{"compound": "CrGe (chromium monogermanide)", "space_group": "P2₁3", "system": "+1.5% (001) biaxial strain", "method": "DFT (PBEsol)", "net magnetization [μ_B/atom]": 0.41}
{"compound": "SrNi", "space_group": "P6₃/mmc", "system": "constrained to the BaNi lattice", "method": "DFT (r2SCAN)", "net magnetization [μ_B/atom]": 0.21}
{"compound": "NaMnSb", "space_group": "P4/nmm", "system": "uniaxial strain ε = -1.5% along [100]", "method": "DFT (LDA)", "net magnetization [μ_B/atom]": 0.00}
{"compound": "FeIr3", "space_group": "Fmmm", "method": "DFT (LDA)", "net magnetization [μ_B/atom]": 0.40}